First-principles data

YSeO$_3$F (P2$_1$/c, monoclinic), (001) face, film thickness 10.6 Å by vdW-DF3-opt2 -> electron affinity χ 3.54 eV